Simulation summary

am-InGaZnO$_{4}$, Zn atom (bonded to 4 O; 2.51 Å from the defect) at interstitial H (charge +1; as a hydroxyl; nearest metals Ga at 2.5 Å, Zn at 2.5 Å, Zn at 2.5 Å, Zn at 2.6 Å and Ga at 3.0 Å) | r2SCAN (remark: such values missed their lab check; a learned potential made the glass) | ⁶⁷Zn quadrupolar coupling constant C_Q: 22.6 MHz | η$_{Q}$: 0.28